DFT results

YbNiIn$_2$ (Cmcm) / r2SCAN (remark: doubtful) / formation energy: -0.47 eV per atom
Zr4Al (I4/mmm) / r2SCAN / formation energy: -0.16 eV per atom
Au$_6$Ge$_5$ (C2/m) / PBEsol / formation energy: 0.04 eV per atom
AgIn2H7 (R-3m) / r2SCAN / formation energy: 0.51 eV per atom
Sr$_2$YFeO$_6$ (Fm$\bar{3}$m) / vdW-DF2 / formation energy: -2.84 eV per atom
Cs$_3$RbOI$_2$ (Immm) / AM05 / formation energy: -1.63 eV per atom
PdTe (F$\bar{4}$3m) / PET-OMAD-S (machine-learned potential) / formation energy: -0.09 eV per atom; vs experimental value: PdTe (kotulskite, P63/mmc): formation enthalpy -37.7 kJ/mol (298.15 K)
Ni$_5$AgCu$_4$Bi$_2$ (Cm) / SOGGA (remark: doubtful: it includes the strain energy of another functional's geometry) / formation energy: 0.16 eV per atom
Ru$_2$Pt$_7$ (P$\bar{3}$1m) / HSE06 / formation energy: 0.03 eV per atom
triclinic H2AlCl5 (P1) / r²SCAN+D3(BJ) / formation energy: -1.18 eV per atom
Y$_3$PS$_2$ (C2/m), C2/m order / vdW-DF2 (remark: doubtful: it includes the strain energy of another functional's geometry) / formation energy: -2.02 eV per atom
LiSc$_4$Ru$_2$ (R$\bar{3}$m) / HSE06 / formation energy: -0.41 eV per atom
Mg$_2$Au$_3$Ag$_4$ (C2/m) / HSE06 (remark: doubtful: it includes the strain energy of another functional's geometry) / formation energy: -0.27 eV per atom
CuPAsN (I212121) / HSE06 (remark: doubtful: it includes the strain energy of another functional's geometry) / formation energy: 0.04 eV per atom
La$_2$Ag$_3$Pd (Pmm2) / SevenNet-0 (machine-learned potential) / formation energy: -0.45 eV per atom
ordered Bi$_2$Se$_{1.5}$Te$_{1.5}$ (R$\bar{3}$m) / HSE06+D3(BJ) (remark: doubtful: it includes the strain energy of another functional's geometry) / formation energy: -0.32 eV per atom